According to r²SCAN, Ba$_{2}$Mg$_{6}$AgGa in No. 166 has a shortest Mg–Ag bond length of 2.65 Å, a shortest Mg–Ga bond length of 2.77 Å and a shortest Ba–Mg bond length of 3.77 Å. According to r²SCAN, Sc$_{2}$PdAl$_{8}$ in No. 123 has an absolute value of the nuclear quadrupole coupling constant of palladium of 32.6 MHz and a highest-frequency Pd NQR line of 9.79 MHz.